| Compound | Space group | Functional | Bulk modulus [GPa] |
|---|---|---|---|
| rhombohedral Li₃TaS₃Te | #160 | MACE-MPA-0 (machine-learned potential) | 14 |